DFT results

compound; symmetry; system; theory; remark; result
Sr2SbH; P4/mmm; on the lattice of Sr2SbF; DFT-PBE; doubtful; N(E) within ~0.2 eV of EF 0.019 states/eV per atom
W2TiGeSi5; I4mm; +3% biaxial strain in the (001) plane, other dimensions held; DFT-PBEsol; -; "N(E) within ~0.2 eV of EF 0.258 states/eV per atom; strain energy 34.16 meV atom⁻¹; average in-plane stress (tensile positive) 12.39 GPa"
Ni2As2S3Se3; R3; -; DFT (LDA); -; N(E) within ~0.2 eV of EF 0.696 states/eV per atom
ordered Hf0.75Ti0.25N; R-3m; -; DFT-PBE; -; N(E) within ~0.2 eV of EF 0.326 states/eV per atom